DFT results

Within r2SCAN+rVV10, amorphous Ta<sub>0.84</sub>W<sub>0.16</sub>O<sub>2.58</sub> (remark: a learned potential made the glass) is found to have a specific mass of 6.88 g/cm³.
Within r2SCAN+rVV10, amorphous Ta70Si20Ti10 oxide (remark: a learned potential made the glass) is found to have a gravimetric density of 6.088 g/cm³, a Young's modulus (Y) of 88.116 GPa, a mean number of nearest neighbours around a cation of 5.217, an average bond length d<sub>avg</sub> of 1.890 Å and a per-atom formation energy of -3.026 eV atom⁻¹.
Within a learned potential, melt-quenched amorphous AlSiLaON (16.9 at.% Al, 14.4 at.% Si, 9.9 at.% La, 38.9 at.% O and 20 at.% N) is found to have a specific mass of 3.958 g/cm³, an atomic number density of 76.089 atoms/nm³ and a mean cation co-ordination number of 4.835.
amorphous Se<sub>0.47</sub>Te<sub>0.39</sub>P<sub>0.14</sub> was studied in r2SCAN+rVV10 (remark: a learned potential made the glass), where its specific mass equals 4.75 g/cm³.
amorphous Se<sub>0.46</sub>Ge<sub>0.31</sub>S<sub>0.23</sub> was studied in r2SCAN+rVV10 (remark: a learned potential made the glass), where its gravimetric density equals 3.552 g/cm³, its Young's modulus (Y) equals 14.080 GPa, its average atomic coordination equals 2.623, its average bond length d<sub>avg</sub> equals 2.326 Å and its per-atom formation energy equals -0.218 eV atom⁻¹.
amorphous hafnium zirconium oxynitride (Hf<sub>0.91</sub>Zr<sub>0.09</sub>O<sub>0.878</sub>N<sub>0.748</sub>) was studied in r2SCAN+rVV10 (remark: a learned potential made the glass), where its specific mass equals 9.60 g/cm³.
amorphous Ga64Sn28Hf8 oxide was studied in r2SCAN+rVV10 (remark: a learned potential made the glass), where its gravimetric density equals 6.137 g/cm³, its Young's modulus (Y) equals 125.112 GPa, its mean number of nearest neighbours around a cation equals 5.178, its average bond length d<sub>avg</sub> equals 1.978 Å and its per-atom formation energy equals -2.068 eV atom⁻¹.
Within r2SCAN+rVV10, amorphous Al<sub>0.54</sub>La<sub>0.46</sub>O<sub>x</sub> (remark: a learned potential made the glass) is found to have a specific mass of 4.83 g/cm³.
Within r2SCAN+rVV10, amorphous Ge<sub>0.47</sub>Se<sub>0.37</sub>S<sub>0.16</sub> (remark: a learned potential made the glass) is found to have a gravimetric density of 4.378 g/cm³, a Young's modulus (Y) of 29.431 GPa, an average atomic coordination of 2.917, an average bond length d<sub>avg</sub> of 2.429 Å and a per-atom formation energy of -0.153 eV atom⁻¹.
amorphous Al<sub>0.41</sub>Mg<sub>0.27</sub>Hf<sub>0.18</sub>Si<sub>0.14</sub>O<sub>1.52</sub> was studied in r2SCAN+rVV10 (remark: a learned potential made the glass), where its specific mass equals 4.41 g/cm³.
amorphous Al34Hf34Y32 oxynitride with 32% N was studied in r2SCAN+rVV10 (remark: a learned potential made the glass), where its gravimetric density equals 6.295 g/cm³, its Young's modulus (Y) equals 142.241 GPa, its mean number of nearest neighbours around a cation equals 5.351, its average bond length d<sub>avg</sub> equals 2.114 Å and its per-atom formation energy equals -2.919 eV atom⁻¹.
amorphous Ta<sub>0.81</sub>Nb<sub>0.19</sub>O<sub>x</sub> was studied in r2SCAN+rVV10 (remark: a learned potential made the glass), where its gravimetric density equals 6.790 g/cm³, its Young's modulus (Y) equals 92.513 GPa, its mean number of nearest neighbours around a cation equals 5.631, its average bond length d<sub>avg</sub> equals 1.958 Å and its per-atom formation energy equals -2.988 eV atom⁻¹.
amorphous Si60Ca30Al10 oxide was studied in r2SCAN+rVV10 (remark: a learned potential made the glass), where its specific mass equals 2.65 g/cm³.
amorphous W<sub>0.79</sub>B<sub>0.21</sub> was studied in r²SCAN (remark: a learned potential made the glass), where its specific mass equals 17.3 g/cm³.
Within r2SCAN+rVV10, amorphous Si<sub>0.55</sub>B<sub>0.4</sub>Al<sub>0.05</sub>O<sub>1.78</sub> (remark: a learned potential made the glass) is found to have a gravimetric density of 2.106 g/cm³, a Young's modulus (Y) of 49.068 GPa, a mean number of nearest neighbours around a cation of 3.596, an average bond length d<sub>avg</sub> of 1.541 Å and a per-atom formation energy of -2.795 eV atom⁻¹.
Within r2SCAN+rVV10, amorphous Al<sub>0.46</sub>Si<sub>0.38</sub>Hf<sub>0.16</sub>O<sub>1.77</sub> (remark: a learned potential made the glass) is found to have a specific mass of 3.89 g/cm³.